Computed values

LDA run on Al4CuNi2 (#160), neutral copper on the nickel site (next to 3 Al, 3 Cu and 6 Ni), 28-atom cell finished: N(E) within ~0.4 eV of EF = 0.440 states/eV per atom